NiCN2 [R-3m], (0001) in-plane biaxial strain of -4.5%, no out-of-plane cell relaxation by DFT-HSE06 => net spin moment 0.00 Bohr magnetons per atom
GaVO4 [F-43m] by PET-OMat-S+D3(BJ) (machine-learned potential) => K_0 89 GPa
CuCd2GaTe4 [I-4] by PET-MAD-S 1.6 (machine-learned potential) => formation energy -0.46 eV per atom
LaRu [P63/mmc] by DFT-PBEsol => formation energy -0.12 eV per atom